Computed values

With r2SCAN+rVV10, we obtain for a full inhibitor layer of aniline (bound by aniline → C6H6N* + H*) on clean a-Al₂O₃ surface (2.7 molecules per nm² in a 1.11 nm² surface cell) (remark: one patch of a glass that a learned potential made) a diameter of the largest gap after removing the most weakly bound molecule of 6.0 Å, a θ_vdW of 0.68, a diameter of the widest gap between adsorbed molecules of 4.4 Å and a mean h_top of the molecules, measured from the surface of 5.5 Å.
With r2SCAN+rVV10, we obtain for a full inhibitor layer of butyl(dimethylamino)dimethylsilane (bound by SiMe2(nBu)(NMe2) → SiC8H20N* + ½ H2) on clean Cu(111) (1.3 molecules per nm² in a 1.48 nm² surface cell) a diameter of the largest gap after removing the most weakly bound molecule of 6.5 Å, a θ_vdW of 0.78, a diameter of the widest gap between adsorbed molecules of 4.0 Å and a mean h_top of the molecules, measured from the surface of 5.4 Å.
With r2SCAN+rVV10, we obtain for a full inhibitor layer of butanoic acid (bound by nPrCOOH → C4H7O2* + ½ H2) on TiN (100), bare (5.6 molecules per nm² in a 1.78 nm² surface cell) (remark: its electronic state is in doubt) a diameter of the largest gap after removing the most weakly bound molecule of 0.8 Å, a θ_vdW of 0.98, a diameter of the widest gap between adsorbed molecules of 0.8 Å and a mean h_top of the molecules, measured from the surface of 6.8 Å.
Calculations on a full inhibitor layer of butanoic acid (bound by nPrCOOH + NH2* → C4H7O2* + NH3) on a-Si₃N₄ with 4.3 NH₂/nm² and 4.3 NH/nm² (4.3 molecules per nm² in a 1.16 nm² surface cell) with r2SCAN+rVV10 (remark: one patch of a glass that a learned potential made; the slab has a lower form) yield a diameter of the largest gap after removing the most weakly bound molecule of 3.1 Å, a θ_vdW of 0.94, a diameter of the widest gap between adsorbed molecules of 1.7 Å and a mean h_top of the molecules, measured from the surface of 4.5 Å.
With r2SCAN+rVV10, we obtain for a full inhibitor layer of hexafluoroacetylacetone (enol) (bound by Hhfac → C5HO2F6* + ½ H2) on clean Ru(0001) (2.5 molecules per nm² in a 1.57 nm² surface cell) a diameter of the largest gap after removing the most weakly bound molecule of 3.4 Å, a θ_vdW of 0.97, a diameter of the widest gap between adsorbed molecules of 0.8 Å and a mean h_top of the molecules, measured from the surface of 4.5 Å.
Calculations on a full inhibitor layer of 1-hexene (bound by BuCHCH2 → C6H11* + ½ H2) on clean W(110) (3.4 molecules per nm² in a 1.48 nm² surface cell) with r2SCAN+rVV10 yield a diameter of the largest gap after removing the most weakly bound molecule of 3.0 Å, a θ_vdW of 0.97, a diameter of the widest gap between adsorbed molecules of 0.7 Å and a mean h_top of the molecules, measured from the surface of 6.2 Å.
Calculations on a full inhibitor layer of ethanol (bound by EtOH + OH* → C2H5O* + H2O) on amorphous MoO3 with 4.1 OH per nm² (a model of molybdenum's native oxide) (1.46 nm² cell, 3.4 molecules per nm²) with r2SCAN+rVV10 (remark: one patch of a glass that a learned potential made) yield a diameter of the largest gap after removing the most weakly bound molecule of 5.2 Å, a θ_vdW of 0.58, a diameter of the widest gap between adsorbed molecules of 3.5 Å and a mean h_top of the molecules, measured from the surface of 1.8 Å.
With r2SCAN+rVV10, we obtain for a full inhibitor layer of bis(dimethylamino)dimethylsilane (bound by SiMe2(NMe2)2 + H* → SiC4H12N* + C2H7N) on hydroxylated m-ZrO₂(1̄11), bridging OH coverage 4.5 nm⁻² (2.3 molecules per nm² in a 1.33 nm² surface cell) a diameter of the largest gap after removing the most weakly bound molecule of 6.4 Å, a θ_vdW of 0.89, a diameter of the widest gap between adsorbed molecules of 1.6 Å and a mean h_top of the molecules, measured from the surface of 4.0 Å.
With r2SCAN+rVV10, we obtain for a full inhibitor layer of FC6H4NH2 (bound by FC6H4NH2 → C6H5NF* + H*, opening a bond of the surface) on methylated amorphous SiO₂ with 2.8 Si-CH₃/nm² and 1.4 OH/nm² (model of SiOCH) (3.4 molecules per nm² in a 1.45 nm² surface cell) (remark: one patch of a glass that a learned potential made; the slab may have a lower form; this layer may not form) a diameter of the largest gap after removing the most weakly bound molecule of 3.0 Å, a θ_vdW of 0.90, a diameter of the widest gap between adsorbed molecules of 2.2 Å and a mean h_top of the molecules, measured from the surface of 4.5 Å.
With r2SCAN+rVV10, we obtain for a full inhibitor layer of ethanol (bound by EtOH + OH* → C2H5O* + H2O) on a-HfO₂ with an OH site density of 6.7 sites/nm² (5.9 molecules per nm² in a 1.19 nm² surface cell) (remark: one patch of a glass that a learned potential made) a diameter of the largest gap after removing the most weakly bound molecule of 3.3 Å, a θ_vdW of 0.85, a diameter of the widest gap between adsorbed molecules of 3.0 Å and a mean h_top of the molecules, measured from the surface of 2.4 Å.
Calculations on a full inhibitor layer of butylphosphonic acid (bound by BuPO3H2 + OH* → PC4H10O3* + H2O) on a-TiO₂ with an OH site density of 4.1 sites/nm² (3.4 molecules per nm² in a 1.46 nm² surface cell) with r2SCAN+rVV10 (remark: one patch of a glass that a learned potential made) yield a diameter of the largest gap after removing the most weakly bound molecule of 2.3 Å.
Calculations on a full inhibitor layer of N,N-dimethylaniline (bound by PhNMe2 → C8H10N* + ½ H2) on bare Mo(110) (1.54 nm² cell, 2.0 molecules per nm²) with r2SCAN+rVV10 yield a diameter of the largest gap after removing the most weakly bound molecule of 5.2 Å, a θ_vdW of 0.91, a diameter of the widest gap between adsorbed molecules of 1.5 Å and a mean h_top of the molecules, measured from the surface of 4.3 Å.
Calculations on a full inhibitor layer of butylphosphonic acid (bound by BuPO3H2 → PC4H10O3* + H*) on bare C54 TiSi₂(001) surface (3.8 molecules per nm² in a 1.57 nm² surface cell) with r2SCAN+rVV10 (remark: sensitive to the site; the slab has a lower form) yield a diameter of the largest gap after removing the most weakly bound molecule of 1.3 Å.
With r2SCAN+rVV10, we obtain for a full inhibitor layer of bis(dimethylamino)dimethylsilane (bound by SiMe2(NMe2)2 → SiC6H17N2* + ½ H2) on clean Pt(111) (1.2 molecules per nm² in a 1.67 nm² surface cell) (remark: another form might fill its gaps) a diameter of the largest gap after removing the most weakly bound molecule of 7.9 Å, a θ_vdW of 0.64, a diameter of the widest gap between adsorbed molecules of 6.0 Å and a mean h_top of the molecules, measured from the surface of 5.2 Å.
With r2SCAN+rVV10, we obtain for a full inhibitor layer of (dimethylamino)trimethylsilane (bound by SiMe3(NMe2) → SiC5H14N* + H*) on bare CoSi₂(111) with the surface stacking sequence Si/Co/Si (2.7 molecules per nm² in a 1.10 nm² surface cell) a diameter of the largest gap after removing the most weakly bound molecule of 3.6 Å, a θ_vdW of 0.93, a diameter of the widest gap between adsorbed molecules of 1.3 Å and a mean h_top of the molecules, measured from the surface of 6.5 Å.
With r2SCAN+rVV10, we obtain for a full inhibitor layer of acetylacetone (enol) (bound by Hacac + OH* → C5H7O2* + H2O) on disordered RuO2 layer on Ru(0001), with 3.8 OH per nm² (a model of ruthenium's native oxide) (1.57 nm² cell, 2.5 molecules per nm²) (remark: one patch of a glass that a learned potential made; sensitive to the site) a diameter of the largest gap after removing the most weakly bound molecule of 6.7 Å, a θ_vdW of 0.71, a diameter of the widest gap between adsorbed molecules of 3.9 Å and a mean h_top of the molecules, measured from the surface of 4.0 Å.
With r2SCAN+rVV10, we obtain for a full inhibitor layer of butanethiol (bound by BuSH + OH* → C4H9S* + H2O) on Si(100)-2×1 fully covered by H–Si–Si–OH dimers with the same orientation along the row (3.4 molecules per nm² in a 1.18 nm² surface cell) (remark: this layer may not form) a diameter of the largest gap after removing the most weakly bound molecule of 3.1 Å, a θ_vdW of 0.88, a diameter of the widest gap between adsorbed molecules of 2.7 Å and a mean h_top of the molecules, measured from the surface of 4.7 Å.
With r2SCAN+rVV10, we obtain for a full inhibitor layer of butanethiol (bound by BuSH + NH2* → C4H9S* + NH3) on a-Si₂N₂O (NH₂: 1.7 nm⁻², OH: 3.4 nm⁻², NH: 3.4 nm⁻²) (1.7 molecules per nm² in a 1.18 nm² surface cell) (remark: another form might fill its gaps; one patch of a glass that a learned potential made; the slab has a lower form; this layer may not form) a diameter of the largest gap after removing the most weakly bound molecule of 7.0 Å, a θ_vdW of 0.57, a diameter of the widest gap between adsorbed molecules of 5.3 Å and a mean h_top of the molecules, measured from the surface of 3.6 Å.
Calculations on a full inhibitor layer of aniline (bound by aniline → C6H6N* + ½ H2) on clean Co(0001) (2.0 molecules per nm² in a 1.47 nm² surface cell) with r2SCAN+rVV10 yield a diameter of the largest gap after removing the most weakly bound molecule of 7.0 Å, a θ_vdW of 0.78, a diameter of the widest gap between adsorbed molecules of 2.1 Å and a mean h_top of the molecules, measured from the surface of 2.6 Å.
With r2SCAN+rVV10, we obtain for a full inhibitor layer of butylphosphonic acid (bound by BuPO3H2 → PC4H10O3* + H*) on AlN(0001) with 3/4 ML NH₂ and 1/4 ML NH₃ on the top-layer Al atoms (4.0 molecules per nm² in a 1.00 nm² surface cell) (remark: the polar slab has an unscreened field; this layer may not form) a diameter of the largest gap after removing the most weakly bound molecule of 3.4 Å.